First-principles data

Q: What does DD-r2SCAN give for an As-for-Hf substitution (As_{Hf}) in monoclinic hafnium oxide (total magnetic moment 1 μB for q = -4 and 0 μB for q = -5) (remark: it has rearranged away from the named sites; one charge is never the lowest (negative U); the host also self-traps holes; such values missed their lab check)?
A: The vertical emission energy for radiative capture of a hole by the defect in charge state -5 is 4.21 eV and the E_opt (vertical), hole photoionization to the valence band from charge -4 is 6.00 eV.

Q: What does DFT-HSE06 give for a Ga vacancy (V_{Ga}) in β-gallium oxide (Ga site in a shell of 4 O, mean radius 1.84 Å, charge states -2 and -3 with net moments of 1 μB and 0 μB respectively, the -3 state being metastable) (remark: one charge is never the lowest (negative U); an unsure charge correction; the host also self-traps holes; such energies were too low in their lab check)?
A: The vertical emission energy for radiative capture of a hole by the defect in charge state -3 is 1.10 eV and the E_opt (vertical), hole photoionization to the valence band from charge -2 is 3.63 eV.

Task: estimate the HISS result for the B-vacancy pair (B_{Ga}–V_{Ga}) in alpha-gallium nitride (total magnetic moment 2 μB for q = -1 and 1 μB for q = -2) (remark: such values missed their lab check).
Answer: vertical emission energy for recombination of a conduction band electron with the defect in charge state -1 1.04 eV, optical ionization energy (vertical) for electron detrapping from charge -2 2.48 eV, vertical emission energy for radiative capture of a hole by the defect in charge state -2 1.58 eV and E_opt (vertical), hole photoionization to the valence band from charge -1 3.01 eV

Task: estimate the HISS result for the P-H pair (P_{Si}–Hᵢ) in beta-silicon nitride (net spin moment: 0 μB for charge +2, 1 μB for charge +1, metastable defect configuration for charge +1) (remark: one charge is never the lowest (negative U); the pair isn't bound at some charges; such values missed their lab check).
Answer: vertical emission energy for recombination of a conduction band electron with the defect in charge state +2 0.69 eV, optical ionization energy (vertical) for electron detrapping from charge +1 3.90 eV, vertical emission energy for radiative capture of a hole by the defect in charge state +1 2.72 eV and E_opt (vertical), hole photoionization to the valence band from charge +2 5.93 eV

Task: estimate the DD-r2SCAN result for the Pd-H pair (Pd_{Si}–Hᵢ) in diamond cubic silicon (total magnetic moment 0 μB for q = +1 and 1 μB for q = 0) (remark: such values missed their lab check).
Answer: vertical emission energy for recombination of a conduction band electron with the defect in charge state +1 0.62 eV, optical ionization energy (vertical) for electron detrapping from charge 0 0.87 eV, vertical emission energy for radiative capture of a hole by the defect in charge state 0 0.28 eV and E_opt (vertical), hole photoionization to the valence band from charge +1 0.53 eV

Q: What does DD-r2SCAN give for Pt at an interstitial site (Ptᵢ) in alpha-quartz silica [P3₂21, No. 154] (total magnetic moment 0 μB for q = +2 and 1 μB for q = +1) (remark: a lower electronic state was found; such values missed their lab check)?
A: The vertical emission energy for recombination of a conduction band electron with the defect in charge state +2 is 5.21 eV, the optical ionization energy (vertical) for electron detrapping from charge +1 is 8.75 eV, the vertical emission energy for radiative capture of a hole by the defect in charge state +1 is 1.84 eV and the E_opt (vertical), hole photoionization to the valence band from charge +2 is 5.37 eV.

Task: estimate the DD-r2SCAN result for the Be-vacancy pair (Be_{Al}–V_{Al}) in wurtzite aluminum nitride [P6₃mc, No. 186] (total magnetic moment 0 μB for q = 0 and 1 μB for q = -1) (remark: the spin is unsure; may be a broken-symmetry spin state; such values missed their lab check).
Answer: vertical emission energy for recombination of a conduction band electron with the defect in charge state 0 3.86 eV, optical ionization energy (vertical) for electron detrapping from charge -1 5.33 eV, vertical emission energy for radiative capture of a hole by the defect in charge state -1 1.32 eV and E_opt (vertical), hole photoionization to the valence band from charge 0 2.79 eV

Task: estimate the DFT-HSE06 result for an Al vacancy (V_{Al}) in α-alumina (net spin moment: 2 μB for charge +1, 3 μB for charge 0, metastable defect configuration for charge 0) (remark: a lower electronic state was found; such energies were too low in their lab check).
Answer: vertical emission energy for recombination of a conduction band electron with the defect in charge state +1 2.23 eV and E_opt (vertical), hole photoionization to the valence band from charge +1 5.89 eV

Task: estimate the HISS result for the P-H pair (P_{Si}–Hᵢ) in 4H-silicon carbide [P6₃mc, No. 186] (Si(h) site, total magnetization 1 μ_B (q = +1) and 0 μ_B (q = 0), metastable structure at q = +1) (remark: one charge is never the lowest (negative U); such values missed their lab check).
Answer: vertical emission energy for recombination of a conduction band electron with the defect in charge state +1 1.81 eV, optical ionization energy (vertical) for electron detrapping from charge 0 3.65 eV and E_opt (vertical), hole photoionization to the valence band from charge +1 1.87 eV

Q: What does DFT-r2SCAN give for F at an interstitial site (Fᵢ) in monoclinic zirconia (net spin moment: 1 μB for charge 0, 0 μB for charge -1, metastable defect configuration for charge -1) (remark: such energies were too low in their lab check)?
A: The vertical emission energy for recombination of a conduction band electron with the defect in charge state 0 is 1.50 eV.

Task: estimate the DFT-r2SCAN result for substitutional Pt (Pt_{Ge}) in alpha-germanium (total magnetic moment 1 μB for q = +1 and 0 μB for q = 0) (remark: the spin is unsure; such energies were too low in their lab check).
Answer: vertical emission energy for recombination of a conduction band electron with the defect in charge state +1 0.42 eV